Simulation summary

We ran DFT (r2SCAN) on substitutional Si on the In site (Si_In) (site 1 of 3) in tetragonal In5Sn3 [P4/mmm] (1 in 20) and found that its density of states within about 0.4 eV of the Fermi level is 0.461 states/eV per atom.
When substitutional Te on the Se site (Te_Se) (6-fold site) in hexagonal Nb3Se4 [P63/m] (1 in 24) is calculated with hybrid DFT (HSE06), the density of states within about 0.4 eV of the Fermi level is 0.289 states/eV per atom.
We ran DFT (PBEsol) on a neutral B interstitial in SrMg8Ir4 [I4/mmm] (52-atom cell) (remark: doubtful: the cells may differ in a second way, such as a distortion that only some of them made, so their differences needn't come from the stated change) and found that its density of states within about 0.4 eV of the Fermi level is 0.596 states/eV per atom.
We ran DFT (PBEsol) on substitutional Fe on the Ru site (Fe_Ru) in tetragonal Ta2W2Ru [I4/mmm] (1 in 5) and found that its density of states within about 0.4 eV of the Fermi level is 0.588 states/eV per atom, its spin polarisation near the Fermi level is 8.17 %, its net spin moment of the cell is 1.76 μB and its largest spin moment on one atom is 1.714 μB.